Calculated properties

formula, system, functional, remark, "number of contacts from film N to electrode Pd, normalized by interface area [per nm²]", d_min(N_film–Pd_electrode) [Å], "average N–Pd contact length (N in the film, Pd in the electrode) [Å]", "number of contacts from film Al to electrode Pd, normalized by interface area [per nm²]", d_min(Al_film–Pd_electrode) [Å], "average Al–Pd contact length (Al in the film, Pd in the electrode) [Å]"
a shorted capacitor of wurtzite Al0.67Sc0.33N (0001) between Pd(001) electrodes, "8 cation planes thick, ordered alloy with zigzag chains of the rarer cation, fcc Pd strained to fit the film, abrupt single-domain model, at the interface that the polarization points toward", r²SCAN+rVV10, not checked against measurements; the electrode is strained by up to 6.7%; an electrode reconstructed, 2.4, 2.39, 2.44, 18.1, 2.48, 2.69